Calculated properties

r2SCAN molecular dynamics gives one impact of a neutral 50 eV Ar atom on bare TiN(100) (incident along the normal, on a line that passes 1.08 Å from N at the top and 1.12 Å from Ti 0.2 Å below the top, slab at 0 K, depths below the host's highest atom, negative above it) (remark: one trajectory, not a mean) an instantaneous penetration depth of the projectile at 0.8 fs of -3.92 Å, an instantaneous penetration depth of the projectile at 5 fs of -3.27 Å, an instantaneous penetration depth of the projectile at 9.2 fs of -2.62 Å, an instantaneous penetration depth of the projectile at 13.4 fs of -1.97 Å, an instantaneous penetration depth of the projectile at 17.8 fs of -1.33 Å and an instantaneous penetration depth of the projectile at 22.9 fs of -0.70 Å.